First-principles data

DFT-r2SCAN gives the (111) surface of Ni2B in Fm-3m (remark: on (111), C next to Ni, H to B and Ni) an EFS(CH₄ dissociation, adjacent fragments, r²SCAN) of 1.09 eV.
DFT-r2SCAN gives samarium tantalum oxynitride in P2₁2₁2₁, #19 a formation energy from the elements of -2.21 eV/atom.
DFT-r2SCAN predicts that the (001) surface of D022 TaNi3 in I4/mmm (no spin) has a surface energy of 2.79 J/m².
DFT-r2SCAN gives the (010) surface of La2MgHfO6 in P21/c a surface energy of 1.30 J/m².
DFT-r2SCAN predicts that SrY2ZrN4 in Cmmm has a volumetric mass density of 5.86 g/cm^3, a formation energy ΔEcp relative to the most competing phases of 17 meV atom⁻¹ and a cohesive energy per atom of 6.10 eV/atom.
DFT-r2SCAN predicts that Ti₆Ta₃Au₄C₆H in R3m, #160 has a volumetric mass density of 11.03 g/cm^3, a cohesive energy per atom of 6.43 eV/atom and a density of states at the Fermi level of 0.333 per eV per atom.
DFT-r2SCAN predicts that BaSc4Fe2Sb2 in P4/mmm has a volumetric mass density of 5.00 g/cm^3, a formation energy ΔEcp relative to the most competing phases of 114 meV atom⁻¹, a cohesive energy per atom of 4.20 eV/atom and a density of states at the Fermi level of 0.53 per eV per atom.
DFT-r2SCAN predicts that Cu₃₁S₁₆ in P1, #1 has a modulus of elasticity in shear of 27 GPa and an E of 74 GPa.
DFT-r2SCAN predicts that MoAs₂Se in P1̄, #2 has a formation energy from the elements of -0.34 eV/atom.
DFT-HSE06 gives CuZn₁₀Ga₃Al₄TaV₅N₂₄ in P1, #1 a theoretical bandgap energy of 2.12 eV.
DFT-r2SCAN predicts that Hf₆Zn₆N (1 0 0) in Fd3̄m, #227 has a work function φ of 4.25 eV.
DFT (LDA) gives ScHf₈TiN₁₂ (1 0 2̄) in C2/m, #12 a work function φ of 3.25 eV.